Simulation summary

Q: What does harmonic transition-state theory on rev-vdW-DF2 give for CH2C* dissociation into CH2* and C* on Ru(10-15) (remark: this method missed its lab check on barriers)?
A: The log10 k_fwd (s⁻¹) at 200 °C is 0.0, the log10 k_fwd (s⁻¹) at 300 °C is 2.3, the log10 k_fwd (s⁻¹) at 400 °C is 3.9 and the log10 of the reverse rate coefficient in s⁻¹ per surface site at 300 °C, for unit coverages of the reacting species is 3.7.

Q: What does r2SCAN-D4//ωB97X-D3(BJ) give for the pre-reaction complex of the gas-phase ligand exchange RuF5 + SiH2Cl2 → RuClF4 + SiH2ClF (multiplicity = 4) (remark: not checked against measurements)?
A: The ΔH_298 with respect to the isolated reactants is -88.1 kJ mol⁻¹.

Q: What does ωB97M-V//ωB97X-D3(BJ) give for the reaction CH2FCH2(g) + e⁻ → CH2F⁺(g) + CH2(g) + 2e⁻ (parent molecule: 2-fluoroethyl radical) (remark: not checked against measurements)?
A: The thermodynamic threshold energy at 0 K is 13.25 eV.

Q: What does rev-vdW-DF2 give for a single Mg-for-Al substitution in the surface plane of NiAl(110) with mixed Al/Ni termination?
A: The height of Mg relative to the top atomic plane of the clean surface is 0.31 Å, the off-center displacement of Mg is 0.31 Å, the Mg–Ni nearest-neighbour distance is 2.63 Å, the Mg–Al nearest-neighbour distance is 2.92 Å, the q_Bader(Mg) is 1.41 e and the maximum displacement of the host atoms is 0.12 Å.

Q: What does HSE06 on r2SCAN geometries give for a Zn atom (bonded to 4 O; 3.89 Å from the defect) at an O vacancy holding one H (charge +1; as H on metal; the missing O was bonded to 2 In and 1 Zn; nearest metals In at 1.9 Å, Zn at 2.3 Å, In at 2.6 Å, Ga at 2.9 Å and Ga at 3.3 Å) in In-Ga-Zn oxide (amorphous, 3:2:1 metal atomic ratio) (remark: such values missed their lab check; a learned potential made the glass; includes a lasting rearrangement of the glass)?
A: The ⁶⁷Zn quadrupolar coupling constant C_Q is 23.8 MHz.

Q: What does B3LYP-D4/C-PCM with 12 explicit outer waters give for the aqueous [Ni(H2PO2)(H2O)5]⁺ ion (octahedral, triplet, ligand bound by 1 O; ligand, in any protonation state: hypophosphite)?
A: The mean nickel–ligand oxygen bond length is 2.088 Å, the d_avg(Ni–OH₂) is 2.111 Å, the number of H-bonds donated to outer-shell waters is 9 and the number of hydrogen bonds donated to the solute by outer-shell water molecules is 7.

Q: What does r2SCAN+rVV10 give for the reaction [C6H6N]* + SiH2I2 → I* + [C6H6N]SiH2I at a full inhibitor layer of aniline (bound by aniline → C6H6N* + ½ H2; 5.4 per nm²), less one molecule per cell, on bare Cu(111) slab (1.48 nm² surface unit cell) (remark: not checked against measurements; the top may be a constrained point on the way into the layer)?
A: The ΔETS (vs. separated reactants) is 0.42 eV.

Task: estimate the RPBE on rescaled r2SCAN geometries result for a free-standing [100] NW (diameter 1.47 nm) of AlRu in Pm-3m, No. 221 (38 atoms per unit cell, composition Al19Ru19) (remark: functionals differ widely on its moments; another spin state competes).
Answer: largest atomic moment, m_max 0.30 Bohr magnetons, lowest signed atom-resolved magnetic moment (positive along the largest moment) 0.00 Bohr magnetons and sum of local magnetic moments per 38-atom cell 1.57 Bohr magnetons

Q: What does rev-vdW-DF2 give for the reaction SiH2Cl2* → SiHCl2* + H* on Si-terminated C54-TiSi2(111) precovered with 3.7 N(CH3)2 per nm² (1.36 nm² cell) (remark: this method missed its lab check on clean surfaces' barriers; the layer rearranges into a higher form than its reference, and a lower one may exist)?
A: The reverse Ea relative to isolated adsorbed products is 0.84 eV and the transition-state energy referenced to the vapor-phase reactant is 0.02 eV.

Task: estimate the CCSD(T)//ωB97X-D3(BJ) result for the reaction SnH3Br(g) → SnH2Br(g) + H(g) (remark: not checked against measurements).
Answer: BDE(0 K) 3.14 eV

Q: What does DFT (r2SCAN) give for a Ga atom (bonded to 5 O; 3.78 Å from the defect) at an O vacancy holding one H (charge +1; as H on metal; the missing O was bonded to 2 In and 2 Ga; nearest metals Ga at 1.9 Å, In at 2.2 Å, Ga at 2.6 Å, In at 2.8 Å and In at 3.5 Å) in amorphous InGaZnO4 (cooled at 270 K/ps) (remark: such values missed their lab check; a learned potential made the glass)?
A: The ⁷¹Ga C_Q is -19.7 MHz and the EFG asymmetry parameter η is 0.81.

Task: estimate the r2SCAN+rVV10 result for the reaction Mn* + 2 Cl* + CO(g) → Mn vacancy + MnCl2(CO)(g) at a top Mn atom (originally bonded to 5 Cl) on (10-14) surface of MnCl2 (surface unit cell of 1.58 nm²) (remark: not checked against measurements).
Answer: energy of the overall reaction per atom removed 2.42 eV

Q: What does ωB97M(2)//PBE0-D3(BJ) give for the gas-phase reaction As(nPr)3 → As(nPr)2 + nPr?
A: The bond dissociation energy at 298 K (as an enthalpy) is 272.8 kJ mol⁻¹.

Task: estimate the TASK on r2SCAN+rVV10 geometries result for tetragonal-phase (P4mm) PbTiO3(001) with SrO-terminated SrRuO3(001) top and bottom contacts shorted together (17-cation-layer film, TiO2 termination, biaxial epitaxial strain of -2%, SrRuO3 (cubic perovskite) strained to the film lattice, abrupt monodomain model) (remark: the same calculation in r2SCAN+rVV10 missed its lab check; sensitive to spin; carriers spilled into the film in r2SCAN+rVV10, so barriers and fields reflect a pinned band edge, not the interface; includes any change in the interface's bonding).
Answer: n-type SBH difference between polarization states (away from minus toward the electrode) 2.63 eV

Q: What does binary-encounter-Bethe (BEB) theory on Hartree-Fock orbitals with an ωB97M-V threshold give for gaseous CCl4 (name: carbon tetrachloride) (remark: not checked against measurements)?
A: The electron energy at which the ionization cross section peaks is 72 eV.

Q: What does r2SCAN on HSE06 geometries give for Al on Ga's site next to interstitial N in wurtzite GaN in P63mc (charge 0, spin 1/2, about C1 symmetry, nucleus: Ga with 4 N at 1.91 to 1.95 Å, 2.49 Å from the atom with the most spin) (remark: the isotropic part lacks core polarization; in a test radical the isotropic part was over 25% off the all-electron value)?
A: The A_iso(⁶⁹Ga) is 186 MHz and the Ga-69 dipolar hyperfine constant A_dip (A∥ = A_iso + 2A_dip) is 19.9 MHz.